First-principles data

* rhombohedral Sr3MgIrO6 [No. 167], at 600 K: DFT-r2SCAN lattice thermal conductivity (a) 1.9 W/(m K), lattice thermal conductivity (b) 1.9 W/(m K), lattice thermal conductivity (c) 2.7 W/(m K)
* monoclinic BiMnS2Br [No. 12], at 300 K: DFT-r2SCAN lattice thermal conductivity 1.2 W/(m K), isotopically pure lattice thermal conductivity 1.2 W/(m K), lattice thermal conductivity in 100 nm grains 0.95 W/(m K), lattice thermal diffusivity 0.73 mm²/s, isochoric heat capacity 1.65 MJ/(m³ K), heat capacity weighted anharmonic linewidth percent of frequency 5.3
* monoclinic LaBS3 [No. 11], at 300 K: DFT-r2SCAN lattice thermal conductivity (a) 0.87 W/(m K), lattice thermal conductivity (b) 1.4 W/(m K), lattice thermal conductivity (c) 0.64 W/(m K)
* BeP2O6 [P21/c], at 600 K: DFT-r2SCAN lattice thermal conductivity (a) 1.9 W/(m K), lattice thermal conductivity (b) 2.3 W/(m K), lattice thermal conductivity (c) 3.1 W/(m K)
* rhombohedral magnesium telluride [No. 160], at 300 K: r2SCAN+rVV10 lattice thermal conductivity (a) 11 W/(m K), lattice thermal conductivity (b) 11 W/(m K), lattice thermal conductivity (c) 12 W/(m K)
* rhombohedral BaCaS2 [No. 166], at 600 K: r2SCAN+rVV10 lattice thermal conductivity 2.4 W/(m K), isotopically pure lattice thermal conductivity 2.4 W/(m K), lattice thermal conductivity in 100 nm grains 1.9 W/(m K), lattice thermal diffusivity 1.6 mm²/s, isochoric heat capacity 1.49 MJ/(m³ K), heat capacity weighted anharmonic linewidth percent of frequency 3.9
* orthorhombic chromium uranate [No. 60], at 300 K: r2SCAN+U lattice thermal conductivity 11 W/(m K), isotopically pure lattice thermal conductivity 11 W/(m K), lattice thermal conductivity in 100 nm grains 6.3 W/(m K), lattice thermal diffusivity 4.1 mm²/s, isochoric heat capacity 2.63 MJ/(m³ K), heat capacity weighted anharmonic linewidth percent of frequency 0.93
* hexagonal SrIn2As2 [No. 194], at 600 K: r2SCAN+rVV10 lattice thermal conductivity (a) 2.8 W/(m K), lattice thermal conductivity (b) 2.8 W/(m K), lattice thermal conductivity (c) 2.1 W/(m K)
* LaCu2O4 [C2/c], at 300 K: DFT-r2SCAN lattice thermal conductivity 12 W/(m K), isotopically pure lattice thermal conductivity 12 W/(m K), lattice thermal conductivity in 100 nm grains 6.8 W/(m K), lattice thermal diffusivity 4.3 mm²/s, isochoric heat capacity 2.75 MJ/(m³ K), heat capacity weighted anharmonic linewidth percent of frequency 1.1
* claudetite (As2O3) [P21/c], at 300 K: r2SCAN+rVV10 lattice thermal conductivity 2.0 W/(m K), isotopically pure lattice thermal conductivity 2.0 W/(m K), lattice thermal conductivity in 100 nm grains 1.7 W/(m K), lattice thermal diffusivity 0.95 mm²/s, isochoric heat capacity 2.06 MJ/(m³ K), heat capacity weighted anharmonic linewidth percent of frequency 3.1
* MnO2 [P42/m], at 300 K: r2SCAN+U lattice thermal conductivity 47 W/(m K), isotopically pure lattice thermal conductivity 47 W/(m K), lattice thermal conductivity in 100 nm grains 21 W/(m K), lattice thermal diffusivity 23 mm²/s, isochoric heat capacity 2.03 MJ/(m³ K), heat capacity weighted anharmonic linewidth percent of frequency 0.43 [measured: MnO2 (α, I4/m): thermal conductivity = 0.65 W/(m K) (300 K, n-type, hydrothermally synthesized sample)]
* orthorhombic LaCoB3O7 [No. 67], at 600 K: r2SCAN+U lattice thermal conductivity 5.5 W/(m K), isotopically pure lattice thermal conductivity 5.5 W/(m K), lattice thermal conductivity in 100 nm grains 4.6 W/(m K), lattice thermal diffusivity 1.5 mm²/s, isochoric heat capacity 3.76 MJ/(m³ K), heat capacity weighted anharmonic linewidth percent of frequency 2.5
* tetragonal strontium orthogermanate [No. 139], at 600 K: DFT-r2SCAN lattice thermal conductivity (a) 5.0 W/(m K), lattice thermal conductivity (b) 5.0 W/(m K), lattice thermal conductivity (c) 4.1 W/(m K)
* triclinic YbMoO4Cl [No. 2], at 300 K: DFT-r2SCAN lattice thermal conductivity 2.6 W/(m K), isotopically pure lattice thermal conductivity 2.6 W/(m K), lattice thermal conductivity in 100 nm grains 2.0 W/(m K), lattice thermal diffusivity 1.3 mm²/s, isochoric heat capacity 1.94 MJ/(m³ K), heat capacity weighted anharmonic linewidth percent of frequency 2.9
* CaSeO4 [Cmce], at 600 K: DFT-r2SCAN lattice thermal conductivity (a) 2.1 W/(m K), lattice thermal conductivity (b) 1.6 W/(m K), lattice thermal conductivity (c) 2.2 W/(m K)
* monoclinic LiSmP4O12 [No. 15], at 300 K: DFT-r2SCAN lattice thermal conductivity 3.2 W/(m K), isotopically pure lattice thermal conductivity 3.2 W/(m K), lattice thermal conductivity in 100 nm grains 2.3 W/(m K), lattice thermal diffusivity 1.5 mm²/s, isochoric heat capacity 2.07 MJ/(m³ K), heat capacity weighted anharmonic linewidth percent of frequency 1.7
* cubic Ba2BiFeO6 [No. 225], at 600 K: r2SCAN+U lattice thermal conductivity 2.7 W/(m K), isotopically pure lattice thermal conductivity 2.7 W/(m K), lattice thermal conductivity in 100 nm grains 2.3 W/(m K), lattice thermal diffusivity 0.95 mm²/s, isochoric heat capacity 2.81 MJ/(m³ K), heat capacity weighted anharmonic linewidth percent of frequency 7.1
* orthorhombic copper niobate, at 300 K: DFT-r2SCAN lattice thermal conductivity 4.7 W/(m K), isotopically pure lattice thermal conductivity 4.7 W/(m K), lattice thermal conductivity in 100 nm grains 3.7 W/(m K), lattice thermal diffusivity 1.7 mm²/s, isochoric heat capacity 2.77 MJ/(m³ K), heat capacity weighted anharmonic linewidth percent of frequency 1.9
* monoclinic Be2Sn2As3P [No. 5], at 300 K: DFT-r2SCAN lattice thermal conductivity 24 W/(m K), isotopically pure lattice thermal conductivity 26 W/(m K), lattice thermal conductivity in 100 nm grains 7.2 W/(m K), lattice thermal diffusivity 15 mm²/s, isochoric heat capacity 1.65 MJ/(m³ K), heat capacity weighted anharmonic linewidth percent of frequency 0.41
* orthorhombic Ba2VN3 [No. 64], at 600 K: DFT-r2SCAN lattice thermal conductivity 1.2 W/(m K), isotopically pure lattice thermal conductivity 1.2 W/(m K), lattice thermal conductivity in 100 nm grains 1.2 W/(m K), lattice thermal diffusivity 0.59 mm²/s, isochoric heat capacity 2.10 MJ/(m³ K), heat capacity weighted anharmonic linewidth percent of frequency 6.6
* trigonal Mg3Ta6O11 [No. 164], at 600 K: DFT-r2SCAN lattice thermal conductivity (a) 8.1 W/(m K), lattice thermal conductivity (b) 8.1 W/(m K), lattice thermal conductivity (c) 6.2 W/(m K)
* orthorhombic Ca2SiSe4 [No. 40], at 300 K: r2SCAN+rVV10 lattice thermal conductivity 0.53 W/(m K), isotopically pure lattice thermal conductivity 0.55 W/(m K), lattice thermal conductivity in 100 nm grains 0.50 W/(m K), lattice thermal diffusivity 0.35 mm²/s, isochoric heat capacity 1.50 MJ/(m³ K), heat capacity weighted anharmonic linewidth percent of frequency 7.8
* monoclinic Ba2CoSi2O7, at 300 K: r2SCAN+U lattice thermal conductivity 2.8 W/(m K), isotopically pure lattice thermal conductivity 2.8 W/(m K), lattice thermal conductivity in 100 nm grains 2.1 W/(m K), lattice thermal diffusivity 1.4 mm²/s, isochoric heat capacity 2.00 MJ/(m³ K), heat capacity weighted anharmonic linewidth percent of frequency 2.7
* monoclinic Sr2SnO2Se2 [No. 12], at 600 K: DFT-r2SCAN lattice thermal conductivity 1.7 W/(m K), isotopically pure lattice thermal conductivity 1.7 W/(m K), lattice thermal conductivity in 100 nm grains 1.4 W/(m K), lattice thermal diffusivity 0.93 mm²/s, isochoric heat capacity 1.87 MJ/(m³ K), heat capacity weighted anharmonic linewidth percent of frequency 4.8
* downeyite (selenium dioxide), at 300 K: r2SCAN+rVV10 lattice thermal conductivity (a) 1.5 W/(m K), lattice thermal conductivity (b) 1.5 W/(m K), lattice thermal conductivity (c) 4.3 W/(m K)
* hexagonal Gd3MnAlS7 [No. 173], at 300 K: DFT-r2SCAN lattice thermal conductivity (a) 1.5 W/(m K), lattice thermal conductivity (b) 1.5 W/(m K), lattice thermal conductivity (c) 2.3 W/(m K)
* monoclinic Ga2AlTe3 [No. 12], at 600 K: r2SCAN+rVV10 lattice thermal conductivity (a) 0.95 W/(m K), lattice thermal conductivity (b) 4.8 W/(m K), lattice thermal conductivity (c) 1.2 W/(m K)
* orthorhombic YCuO3 [No. 57], at 600 K: DFT-r2SCAN lattice thermal conductivity 5.0 W/(m K), isotopically pure lattice thermal conductivity 5.0 W/(m K), lattice thermal conductivity in 100 nm grains 3.7 W/(m K), lattice thermal diffusivity 1.6 mm²/s, isochoric heat capacity 3.19 MJ/(m³ K), heat capacity weighted anharmonic linewidth percent of frequency 3.6
* antifluorite sodium sulfide, at 300 K: DFT-r2SCAN lattice thermal conductivity 7.0 W/(m K), isotopically pure lattice thermal conductivity 7.0 W/(m K), lattice thermal conductivity in 100 nm grains 5.2 W/(m K), lattice thermal diffusivity 4.2 mm²/s, isochoric heat capacity 1.69 MJ/(m³ K), heat capacity weighted anharmonic linewidth percent of frequency 2.4
* tetragonal Ba2HI2F [No. 115], at 600 K: r2SCAN+rVV10 lattice thermal conductivity (a) 1.2 W/(m K), lattice thermal conductivity (b) 1.2 W/(m K), lattice thermal conductivity (c) 0.68 W/(m K)
* orthorhombic YNbRh2Bi2 [No. 31], at 300 K: DFT-r2SCAN lattice thermal conductivity (a) 6.4 W/(m K), lattice thermal conductivity (b) 5.0 W/(m K), lattice thermal conductivity (c) 6.4 W/(m K)
* orthorhombic titanium oxybromide [No. 59], at 600 K: r2SCAN+U+rVV10 lattice thermal conductivity 4.1 W/(m K), isotopically pure lattice thermal conductivity 4.1 W/(m K), lattice thermal conductivity in 100 nm grains 3.4 W/(m K), lattice thermal diffusivity 2.0 mm²/s, isochoric heat capacity 2.10 MJ/(m³ K), heat capacity weighted anharmonic linewidth percent of frequency 4.9